Q: What does PBEsol give for Fe4RhCo3 [P4/mmm]?
A: The a-axis length is 4.014 Å, the lattice parameter c is 5.728 Å, the mass per unit volume is 9.053 g/cm^3, the avg. NN distance r_NN is 2.449 Å, the min. Co–1NN distance is 2.431 Å and the distance from Co to its farthest first-shell neighbor is 2.501 Å.

Task: estimate the PBEsol result for Si3Ge3N8 [Pm] (-2.25% biaxial strain in the (001) plane).
Answer: a-axis length 7.639 Å, cell parameter along the b axis 2.927 Å, lattice parameter c 7.902 Å, mass per unit volume 4.437 g/cm^3, avg. NN distance r_NN 1.750 Å and min. N–1NN distance 1.713 Å

Task: estimate the PBE result for CdZn5O6 [Cm] (+1.6% biaxial strain in the (100) plane).
Answer: a-axis length 17.15 Å, cell parameter along the b axis 3.376 Å, lattice parameter c 5.463 Å, mass per unit volume 5.620 g/cm^3, avg. NN distance r_NN 2.019 Å and min. Cd–1NN distance 2.179 Å

Task: estimate the r2SCAN result for BaCaRu2O6 [P4/mmm] (at 10 GPa).
Answer: a-axis length 3.894 Å, lattice parameter c 7.769 Å, mass per unit volume 6.703 g/cm^3, avg. NN distance r_NN 2.090 Å and average nearest-neighbor distance at the 6-coordinate Ru site 1.947 Å

Task: estimate the PBE result for Co3Ni3Cd2C2 [Pmmm].
Answer: a-axis length 3.778 Å, cell parameter along the b axis 3.908 Å, lattice parameter c 7.682 Å, mass per unit volume 8.810 g/cm^3 and avg. NN distance r_NN 2.069 Å

Task: estimate the PBEsol result for InAg3O2 [Cmce].
Answer: a-axis length 6.272 Å, cell parameter along the b axis 7.765 Å, lattice parameter c 9.118 Å, mass per unit volume 7.036 g/cm^3, avg. NN distance r_NN 2.090 Å and min. Ag–1NN distance 2.046 Å

Task: estimate the PBE+U result for BaScMn4O7 [C2].
Answer: a-axis length 8.864 Å, cell parameter along the b axis 9.198 Å, lattice parameter c 6.268 Å and cell angle beta (conventional cell) 134.8 deg

Q: What does r2SCAN give for SrCaZr2O6 [P4/mmm]?
A: The a-axis length is 4.133 Å, the lattice parameter c is 8.264 Å, the mass per unit volume is 4.779 g/cm^3 and the avg. NN distance r_NN is 2.231 Å.

Q: What does PBE+D3(BJ) give for MoSSe [P-3m1]?
A: The a-axis length is 3.211 Å, the lattice parameter c is 12.40 Å, the mass per unit volume is 6.205 g/cm^3 and the avg. NN distance r_NN is 2.444 Å.

Q: What does PBEsol give for KNbO3 [P4mm]?
A: The a-axis length is 3.970 Å, the lattice parameter c is 4.061 Å, the mass per unit volume is 4.670 g/cm^3, the avg. NN distance r_NN is 2.097 Å, the min. K–1NN distance is 2.774 Å and the distance from K to its farthest first-shell neighbor is 2.907 Å.
Experimentally, it has a = 4.002, c = 4.064 Å (tetragonal perovskite). Experimentally, KNbO3 (perovskite type) has a density of 4.62 g/cm³ (X-ray cell volume).

Task: estimate the PBEsol result for MgAgCu [Imma] (+2% uniaxial strain along [010]).
Answer: a-axis length 4.955 Å, cell parameter along the b axis 5.566 Å, lattice parameter c 7.137 Å, mass per unit volume 6.605 g/cm^3, avg. NN distance r_NN 2.651 Å and min. Ag–1NN distance 2.580 Å

Task: estimate the PBE+U result for AgBiVO4 [P4322].
Answer: a-axis length 6.702 Å and lattice parameter c 9.268 Å

Q: What does LDA give for SiGe [P3m1]?
A: The a-axis length is 3.901 Å, the lattice parameter c is 19.07 Å, the mass per unit volume is 3.992 g/cm^3, the avg. NN distance r_NN is 2.377 Å and the closest interatomic contact involving silicon is 2.344 Å.

Task: estimate the PBE result for PdNiAs [P-62m] (+3.6% uniaxial strain along [11-20]).
Answer: a-axis length 6.244 Å, lattice parameter c 3.722 Å, mass per unit volume 9.304 g/cm^3, avg. NN distance r_NN 2.445 Å, min. Pd–1NN distance 2.543 Å and distance from Pd to its farthest first-shell neighbor 3.384 Å
As measured, unstrained PdNiAs (majakite) has a density of 10.42 g/cm³ (X-ray density).

Task: estimate the r2SCAN result for MnCo [P-6m2].
Answer: a-axis length 2.441 Å, lattice parameter c 3.915 Å, mass per unit volume 9.361 g/cm^3, avg. NN distance r_NN 2.412 Å, min. Mn–1NN distance 2.412 Å and distance from Mn to its farthest first-shell neighbor 2.441 Å

Q: What does PBE give for ZrSiO4 [R-3m] (at 4 GPa)?
A: The a-axis length is 5.445 Å, the lattice parameter c is 30.81 Å, the mass per unit volume is 2.309 g/cm^3, the avg. NN distance r_NN is 1.738 Å, the min. Zr–1NN distance is 1.894 Å and the distance from Zr to its farthest first-shell neighbor is 1.982 Å.
Experimentally, ZrSiO4 (zircon, I41/amd) at ambient pressure has a density of 4.69 g/cm³ (298 K).

Task: estimate the r2SCAN+D3(BJ) result for ZrTiCl8 [P2] (+1% biaxial strain in the (001) plane).
Answer: a-axis length 6.132 Å, cell parameter along the b axis 7.333 Å, lattice parameter c 6.183 Å, mass per unit volume 2.666 g/cm^3, avg. NN distance r_NN 2.325 Å and min. Ti–1NN distance 2.180 Å

Q: What does PBEsol give for NbMoCo4 [F-43m]?
A: The a-axis length is 6.581 Å, the mass per unit volume is 9.894 g/cm^3 and the avg. NN distance r_NN is 2.458 Å.

Task: estimate the PBE+D3(BJ) result for In3GaSe3S [P3m1] (-1.6% biaxial strain in the (0001) plane).
Answer: a-axis length 3.863 Å, lattice parameter c 16.48 Å, mass per unit volume 5.326 g/cm^3, avg. NN distance r_NN 2.571 Å, min. S–1NN distance 2.531 Å and distance from S to its farthest first-shell neighbor 2.531 Å

Q: What does PBE give for Ti3Co2Ni2Si5 [Pmm2] (+2% biaxial strain in the (001) plane)?
A: The a-axis length is 3.908 Å, the cell parameter along the b axis is 3.976 Å, the lattice parameter c is 11.17 Å, the mass per unit volume is 4.968 g/cm^3, the avg. NN distance r_NN is 2.383 Å and the min. Ti–1NN distance is 2.370 Å.

Task: estimate the PBEsol result for GaAlN2 [Pmc21].
Answer: a-axis length 3.149 Å, cell parameter along the b axis 5.442 Å, lattice parameter c 5.097 Å, mass per unit volume 4.743 g/cm^3, avg. NN distance r_NN 1.905 Å and min. Ga–1NN distance 1.944 Å

Q: What does PBEsol give for Hf2CdP2 [P4mm] (at 10 GPa)?
A: The a-axis length is 4.219 Å, the lattice parameter c is 5.846 Å, the mass per unit volume is 8.478 g/cm^3, the avg. NN distance r_NN is 2.471 Å and the average nearest-neighbor distance at the 4-coordinate Hf site is 2.543 Å.

Task: estimate the PBEsol result for Ta5Nb5Ge6 [Cm].
Answer: a-axis length 9.355 Å, cell parameter along the b axis 9.361 Å, lattice parameter c 7.587 Å, mass per unit volume 11.45 g/cm^3, avg. NN distance r_NN 2.620 Å and cell angle beta (conventional cell) 128.0 deg

Task: estimate the PBEsol result for Ti3Ir3GeSi2 [P-6] (+2% biaxial strain in the (0001) plane).
Answer: a-axis length 6.456 Å, lattice parameter c 3.691 Å, mass per unit volume 10.58 g/cm^3, avg. NN distance r_NN 2.515 Å, min. Si–1NN distance 2.437 Å and distance from Si to its farthest first-shell neighbor 2.694 Å